Computed values

Task: estimate the LDA result for CO$_2$ in Pnma.
Answer: hole effective mass m$_h$* harmonically averaged over directions 4.195 mₑ

Task: estimate the r2SCAN+D3(BJ) result for H6SeSBr2 in R3m (+0.5% biaxial strain in the (0001) plane) (remark: doubtful: it relaxed to a cell whose proportions differ from the given one's by over 8%).
Answer: hole effective mass m$_h$* harmonically averaged over directions 0.835 mₑ, strain energy 0.067 meV atom⁻¹ and ⟨σ$_∥$⟩ (tension positive) 0.175 GPa

Task: estimate the r²SCAN result for CSe$_2$ in Cmce (at 3 GPa).
Answer: hole effective mass m$_h$* harmonically averaged over directions 0.463 mₑ

Q: What does rev-vdW-DF2 give for NaCoCl$_3$ in Cmc2$_1$?
A: The hole effective mass m$_h$* harmonically averaged over directions is 3.230 mₑ and the max. atomic spin moment m$_s$ is 2.430 Bohr magnetons.

Q: What does r²SCAN give for SnSi5C6 in R3?
A: The hole effective mass m$_h$* harmonically averaged over directions is 0.630 mₑ.

Task: estimate the rVV10 result for C$_{10}$H$_4$F$_2$O$_2$Te in Pnma.
Answer: hole effective mass m$_h$* harmonically averaged over directions 3.492 mₑ

Task: estimate the r²SCAN result for Al$_2$Ti$_2$O$_7$ in C2/m.
Answer: hole effective mass m$_h$* harmonically averaged over directions 1.467 mₑ

Q: What does LDA+U give for CdMgO$_2$ in I$\bar{4}$2d?
A: The hole effective mass m$_h$* harmonically averaged over directions is 0.820 mₑ.